Simulation summary

[r²SCAN] ω-tungsten diboride, F atom occupying a B lattice site (site 3 of 3), 1 in 32: energy of substitution = 1.54 eV
[PBEsol] Au3Cu13 (space group No. 38), Pt atom occupying an Au lattice site (next to 2 Au and 10 Cu), 1 in 6: energy of substitution = -0.39 eV
[PET-MAD-S 1.6 (machine-learned potential)] MAX-phase V2GaC, Si atom occupying a Ga lattice site, 1 in 8: energy of substitution = 0.05 eV
[r2SCAN+rVV10] TiMo2Ge6 (space group No. 21), As atom occupying a Ge lattice site (next to 5 Ge, 2 Mo and 3 Ti), 1 in 24: energy of substitution = 0.18 eV